compound	symmetry	functional	result
Mg2SnIrSbO8	C2	HSE06	theoretical direct band gap 2.96 eV; volumetric mass density 6.57 g cm⁻³; decomposition energy ΔEd (compound minus competing phases) 40 meV atom⁻¹
Cd(OH)Cl	P6_3mc	r2SCAN+rVV10	theoretical direct band gap 3.08 eV
3R-YCuO2	-	HSE06	theoretical direct band gap 4.03 eV
Cs11Sb3O13	P1	HSE06	theoretical direct band gap 2.16 eV
Ac2SiO5	P2_1/c	PBE0	theoretical direct band gap 6.27 eV; theoretical Eg^SOC 6.13 eV; volumetric mass density 7.29 g cm⁻³; decomposition energy ΔEd (compound minus competing phases) -52 meV atom⁻¹
BaSiP2	C2/c	r2SCANh	theoretical direct band gap 2.08 eV; theoretical Eg^SOC 1.63 eV; volumetric mass density 3.71 g cm⁻³; decomposition energy ΔEd (compound minus competing phases) 53 meV atom⁻¹
AgBi4ReO10	P-1	HSE06	theoretical direct band gap 2.42 eV; theoretical Eg^SOC 2.07 eV; volumetric mass density 9.14 g cm⁻³
FeInV2O8	C2/m	r2SCAN+U	theoretical direct band gap 2.73 eV